Q: What does DFT-HSE06 give for missing O atom with N added, near the boundary of amorphous SiO2 on amorphous InGaZnO4 (distance from interface 1 into the amorphous InGaZnO4: 0.8 Å) (remark: one site in one model; shallow levels aren't counted; the passivant doesn't stay bonded at the defect; includes a wider rearrangement of the stack; its depth differs with its charge)?
A: The stable charge state at the a-InGaZnO4 VBM is 4 e and the defect charge state with the Fermi level at the conduction band edge of amorphous InGaZnO4 is -1 e.

Task: estimate the DFT-HSE06 result for near-interfacial V_O defect containing 2 added H atoms, a-Al2O3 on a-InGaZnO4 (distance from interface 1 into the amorphous InGaZnO4: 2.4 Å) (remark: one site in one model; shallow levels aren't counted; the passivant doesn't stay bonded at the defect; a nearby site is lower; a lower state of another sort isn't counted; includes a wider rearrangement of the stack).
Answer: stable charge state at the a-InGaZnO4 VBM 4 e and defect charge state with the Fermi level at the conduction band edge of amorphous InGaZnO4 2 e